Computed values

Task: estimate the DD-PBE0 on HSE06 geometries result for Be on C's site next to O on C's site in C (space group Fd-3m) (charge +1, spin 1/2, about Cs symmetry).
Answer: net spin on all the Be atoms 0.11 electrons, net spin on all the C atoms 0.88 electrons and net spin on all the O atoms 0.01 electrons